AgLuCs2F6 (Fm-3m, #225), (1 1 0)-oriented surface, 12.9 Å slab by PBEsol -> theoretical E_g^dir 2.604 eV
Ag2SiS3 (Cmc21), (100) surface, 17.1 Å film by LAK -> theoretical E_g^dir 2.405 eV
PtHfS3Se (Pm, #6), atomically thin sheet, 1L by HSE03 -> theoretical E_g^dir 1.903 eV, hole conductivity effective mass (directional harmonic mean) 0.590 mₑ
BiSrNa (P-62m, #189), (10-10)-oriented surface, 14.4 Å slab by sX-LDA -> theoretical E_g^dir 0.378 eV
Pb5SSe2Te2 (Immm, #71), (0 0 1)-oriented surface, 11.0 Å slab by HSE06 -> theoretical E_g^dir 0.564 eV
CdAuRbS2 (Pcca, #54), (0 0 1)-oriented surface, 13.9 Å slab by HSE06 -> theoretical E_g^dir 1.270 eV
Li2KAsBr6 (R-3, #148), (11-20)-oriented surface, 13.4 Å slab by HSE06 -> theoretical E_g^dir 3.649 eV
InGa4As4Sb (Cm), (010) surface, 4.1 Å film by HISS -> theoretical E_g^dir 2.459 eV
Cs2SCl4Br2 (I4/mmm), (101) surface, 11.9 Å film by HSE03 -> theoretical E_g^dir 2.768 eV
ZrAg2Sr2S5 (C2/m, #12), (0 1 0)-oriented surface, 7.7 Å slab by LDA -> theoretical E_g^dir 1.850 eV
ZrKSe2F (P21/m, #11), (0 1 0)-oriented surface, 5.7 Å slab by r2SCAN -> theoretical E_g^dir 1.009 eV
Pt2Hf2S3Se5 (Cm, #8) by MGGAC -> theoretical E_g^dir 1.127 eV